Calculated properties

Calculations on the reaction Li* + F* + iPrOH(g) → Li vacancy + Li(OiPr)(g) + HF(g) at a top Li atom (originally bonded to 5 F) on LiF(100) (1.18 nm² surface cell) with HSE06-D3(BJ)//r2SCAN+rVV10 (remark: r2SCAN+rVV10 missed its lab check on which materials etch) yield an overall reaction energy per atom removed of 4.91 eV.